Simulation summary

[DFT (r2SCAN)] monoclinic sodium europium titanium oxide (NaEu3Ti4O12) (space group No. 6): unscreened plasma frequency = 0.39 eV, vF,rms = 0.26 ×10⁵ m/s, ρ0 × λ = 93.5 ×10⁻¹⁶ Ω m², smallest intraband plasma frequency = 0.20 eV, Drude plasma energy (maximum over directions) = 0.55 eV, ρ × λ (best axis) = 47.8 ×10⁻¹⁶ Ω m²
[DFT (r2SCAN)] orthorhombic Ba5Sr intermetallic (space group No. 65): unscreened plasma frequency = 1.80 eV, vF,rms = 3.36 ×10⁵ m/s, ρ0 × λ = 54.0 ×10⁻¹⁶ Ω m², smallest intraband plasma frequency = 1.34 eV, Drude plasma energy (maximum over directions) = 2.00 eV, ρ × λ (best axis) = 44.5 ×10⁻¹⁶ Ω m²
[r2SCAN+rVV10] orthorhombic Ba2SbTeSe5 (space group No. 36): unscreened plasma frequency = 3.02 eV, vF,rms = 10.0 ×10⁵ m/s, ρ0 × λ = 54.2 ×10⁻¹⁶ Ω m², smallest intraband plasma frequency = 0.23 eV, Drude plasma energy (maximum over directions) = 5.21 eV, ρ × λ (best axis) = 18.1 ×10⁻¹⁶ Ω m²
[DFT (r2SCAN)] tetragonal zirconium(II) hydride: unscreened plasma frequency = 3.79 eV, vF,rms = 5.35 ×10⁵ m/s, ρ0 × λ = 19.3 ×10⁻¹⁶ Ω m², smallest intraband plasma frequency = 3.76 eV, Drude plasma energy (maximum over directions) = 3.85 eV, ρ × λ (best axis) = 18.4 ×10⁻¹⁶ Ω m²
[DFT (r2SCAN)] tetragonal NiPt4Zn5 intermetallic (space group No. 123): unscreened plasma frequency = 6.77 eV, vF,rms = 10.1 ×10⁵ m/s, ρ0 × λ = 11.6 ×10⁻¹⁶ Ω m², smallest intraband plasma frequency = 6.53 eV, Drude plasma energy (maximum over directions) = 7.21 eV, ρ × λ (best axis) = 10.7 ×10⁻¹⁶ Ω m²
[DFT (r2SCAN)] monoclinic Rh2CuAl8 intermetallic (space group No. 12): unscreened plasma frequency = 4.49 eV, vF,rms = 6.60 ×10⁵ m/s, ρ0 × λ = 17.4 ×10⁻¹⁶ Ω m², smallest intraband plasma frequency = 3.79 eV, Drude plasma energy (maximum over directions) = 5.15 eV, ρ × λ (best axis) = 14.0 ×10⁻¹⁶ Ω m²
[DFT (r2SCAN)] Ba2IrPtGe (space group P4/nmm): unscreened plasma frequency = 2.25 eV, vF,rms = 4.44 ×10⁵ m/s, ρ0 × λ = 44.2 ×10⁻¹⁶ Ω m², smallest intraband plasma frequency = 1.19 eV, Drude plasma energy (maximum over directions) = 2.62 eV, ρ × λ (best axis) = 32.6 ×10⁻¹⁶ Ω m²
[DFT (r2SCAN)] monoclinic Ca2PdGa2 intermetallic (space group No. 12): unscreened plasma frequency = 3.26 eV, vF,rms = 4.04 ×10⁵ m/s, ρ0 × λ = 20.0 ×10⁻¹⁶ Ω m², smallest intraband plasma frequency = 2.04 eV, Drude plasma energy (maximum over directions) = 3.72 eV, ρ × λ (best axis) = 15.5 ×10⁻¹⁶ Ω m²
[r2SCAN+U] monoclinic actinium cobalt rhodium oxide (Ac2CoRhO6) (space group No. 14): unscreened plasma frequency = 0.37 eV, vF,rms = 0.78 ×10⁵ m/s, ρ0 × λ = 315 ×10⁻¹⁶ Ω m², smallest intraband plasma frequency = 0.33 eV, Drude plasma energy (maximum over directions) = 0.41 eV, ρ × λ (best axis) = 262 ×10⁻¹⁶ Ω m²
[DFT (r2SCAN)] Sr3Pd2Ge4 (space group C2/m): unscreened plasma frequency = 3.63 eV, vF,rms = 5.89 ×10⁵ m/s, ρ0 × λ = 24.2 ×10⁻¹⁶ Ω m², smallest intraband plasma frequency = 1.14 eV, Drude plasma energy (maximum over directions) = 4.91 eV, ρ × λ (best axis) = 13.4 ×10⁻¹⁶ Ω m²
[r2SCAN+rVV10] triclinic CuHTe (space group No. 2): unscreened plasma frequency = 4.84 eV, vF,rms = 8.72 ×10⁵ m/s, ρ0 × λ = 19.7 ×10⁻¹⁶ Ω m², smallest intraband plasma frequency = 0.23 eV, Drude plasma energy (maximum over directions) = 7.08 eV, ρ × λ (best axis) = 11.1 ×10⁻¹⁶ Ω m²
[DFT (r2SCAN)] La3Pd2Sn4 (space group C2/m): unscreened plasma frequency = 2.48 eV, vF,rms = 3.61 ×10⁵ m/s, ρ0 × λ = 31.4 ×10⁻¹⁶ Ω m², smallest intraband plasma frequency = 1.60 eV, Drude plasma energy (maximum over directions) = 3.00 eV, ρ × λ (best axis) = 23.8 ×10⁻¹⁶ Ω m²
[DFT (r2SCAN)] tetragonal lanthanum cobalt aluminum germanide (La2Co4AlGe3) (space group No. 115): unscreened plasma frequency = 1.90 eV, vF,rms = 1.90 ×10⁵ m/s, ρ0 × λ = 28.7 ×10⁻¹⁶ Ω m², smallest intraband plasma frequency = 1.56 eV, Drude plasma energy (maximum over directions) = 2.04 eV, ρ × λ (best axis) = 25.6 ×10⁻¹⁶ Ω m²
[r2SCAN+rVV10] tetragonal La5P4S (space group No. 139): unscreened plasma frequency = 2.82 eV, vF,rms = 6.34 ×10⁵ m/s, ρ0 × λ = 39.7 ×10⁻¹⁶ Ω m², smallest intraband plasma frequency = 2.16 eV, Drude plasma energy (maximum over directions) = 3.09 eV, ρ × λ (best axis) = 33.2 ×10⁻¹⁶ Ω m²
[DFT (r2SCAN)] Cu3Ti3NbO12 (space group R-3): unscreened plasma frequency = 1.10 eV, vF,rms = 1.85 ×10⁵ m/s, ρ0 × λ = 82.5 ×10⁻¹⁶ Ω m², smallest intraband plasma frequency = 1.01 eV, Drude plasma energy (maximum over directions) = 1.14 eV, ρ × λ (best axis) = 73.9 ×10⁻¹⁶ Ω m²
[DFT (r2SCAN)] Sr2PdGe2 (space group C2/m): unscreened plasma frequency = 2.70 eV, vF,rms = 3.83 ×10⁵ m/s, ρ0 × λ = 29.1 ×10⁻¹⁶ Ω m², smallest intraband plasma frequency = 1.15 eV, Drude plasma energy (maximum over directions) = 3.55 eV, ρ × λ (best axis) = 17.8 ×10⁻¹⁶ Ω m²
[DFT (r2SCAN)] hexagonal Ti6AlSn intermetallic (space group No. 187): unscreened plasma frequency = 2.42 eV, vF,rms = 2.41 ×10⁵ m/s, ρ0 × λ = 22.1 ×10⁻¹⁶ Ω m², smallest intraband plasma frequency = 2.08 eV, Drude plasma energy (maximum over directions) = 2.98 eV, ρ × λ (best axis) = 14.4 ×10⁻¹⁶ Ω m²
[DFT (r2SCAN)] tetragonal La5Ru2In intermetallic (space group No. 140): unscreened plasma frequency = 2.26 eV, vF,rms = 2.47 ×10⁵ m/s, ρ0 × λ = 25.9 ×10⁻¹⁶ Ω m², smallest intraband plasma frequency = 1.91 eV, Drude plasma energy (maximum over directions) = 2.42 eV, ρ × λ (best axis) = 22.6 ×10⁻¹⁶ Ω m²
[DFT (r2SCAN)] hexagonal yttrium nickel gold boride (YNi3AuB) (space group No. 191): unscreened plasma frequency = 4.15 eV, vF,rms = 4.61 ×10⁵ m/s, ρ0 × λ = 14.1 ×10⁻¹⁶ Ω m², smallest intraband plasma frequency = 3.75 eV, Drude plasma energy (maximum over directions) = 4.84 eV, ρ × λ (best axis) = 11.9 ×10⁻¹⁶ Ω m²
[DFT (r2SCAN)] rhombohedral cobalt nickel silicide (CoNiSi4) (space group No. 166): unscreened plasma frequency = 5.72 eV, vF,rms = 9.60 ×10⁵ m/s, ρ0 × λ = 14.8 ×10⁻¹⁶ Ω m², smallest intraband plasma frequency = 5.53 eV, Drude plasma energy (maximum over directions) = 5.82 eV, ρ × λ (best axis) = 14.2 ×10⁻¹⁶ Ω m²
[DFT (r2SCAN)] tetragonal Rh2Pt3 intermetallic (space group No. 139): unscreened plasma frequency = 6.62 eV, vF,rms = 4.45 ×10⁵ m/s, ρ0 × λ = 5.50 ×10⁻¹⁶ Ω m², smallest intraband plasma frequency = 5.56 eV, Drude plasma energy (maximum over directions) = 7.09 eV, ρ × λ (best axis) = 4.58 ×10⁻¹⁶ Ω m²
[DFT (r2SCAN)] hexagonal zirconium copper germanide (Zr3Cu4Ge2) (space group No. 189): unscreened plasma frequency = 2.09 eV, vF,rms = 2.68 ×10⁵ m/s, ρ0 × λ = 33.3 ×10⁻¹⁶ Ω m², smallest intraband plasma frequency = 2.04 eV, Drude plasma energy (maximum over directions) = 2.19 eV, ρ × λ (best axis) = 32.8 ×10⁻¹⁶ Ω m²
[DFT (r2SCAN)] trigonal ScRu3Sn2 intermetallic (space group No. 164): unscreened plasma frequency = 3.23 eV, vF,rms = 4.78 ×10⁵ m/s, ρ0 × λ = 23.3 ×10⁻¹⁶ Ω m², smallest intraband plasma frequency = 2.08 eV, Drude plasma energy (maximum over directions) = 3.68 eV, ρ × λ (best axis) = 18.2 ×10⁻¹⁶ Ω m²
[r2SCAN+rVV10] V3MoSe8 (space group Pm): unscreened plasma frequency = 0.88 eV, vF,rms = 2.47 ×10⁵ m/s, ρ0 × λ = 161 ×10⁻¹⁶ Ω m², smallest intraband plasma frequency = 0.22 eV, Drude plasma energy (maximum over directions) = 1.09 eV, ρ × λ (best axis) = 108 ×10⁻¹⁶ Ω m²